Computed values

Crystal & Symmetry & System & Method & Remark & CBM depth below vacuum [eV] \\
\hline
monoclinic Bi$_{5}$S$_{3}$SbTe$_{6}$ & Cm & two-dimensional structure, thickness 1 layer & r²SCAN+D3(BJ) & doubtful & 4.38 \\
Li2BrI & I-42d & (110) surface, 6.4 Å film & PBEsol & - & 1.99 \\
trigonal Cd$_{3}$S$_{3}$TeZn & P3m1 & (11$\bar{2}$0)-oriented surface, 10.3 Å slab & HSE06 & - & 3.76 \\
trigonal HfS$_{6}$Zr$_{2}$ & P$\bar{3}$1m & two-dimensional structure, thickness of 2 layers & HSEsol & - & 5.16 \\
CsYSnCl6 & P312 & (11-20) surface, 10.8 Å film & PBEsol & - & 2.72 \\
orthorhombic Lu$_{2}$S$_{2}$Te & Immm & (010)-oriented surface, 10.4 Å slab & HSE06 & - & 3.23 \\
monoclinic BaCuLaS$_{3}$ & P2$_{1}$/m & (010)-oriented surface, 8.1 Å slab & r2SCAN & - & 2.44 \\
monoclinic ordered KTe$_{0.5}$Se$_{1.5}$ & P2$_{1}$/c & (001)-oriented surface, 6.3 Å slab & PBEsol & - & 3.29 \\
YZnSbO & P4/nmm & (100) surface, 8.1 Å film & HSE06 & - & 2.29 \\
palladium tetrafluoride & - & (100)-cut slab, thickness ~12 Å, Br replacing the outermost F atoms & vdW-DF3-opt2 & - & 7.55 \\
trigonal As$_{2}$O$_{6}$Ra & P$\bar{3}$1m & (10$\bar{1}$1)-oriented surface, 10.4 Å slab & r²SCAN+D3(BJ)-ATM & - & 3.25 \\
orthorhombic CdHg$_{2}$Se$_{2}$Te & Cmc2$_{1}$ & (100)-oriented surface, 6.6 Å slab & HSE06 & - & 3.83 \\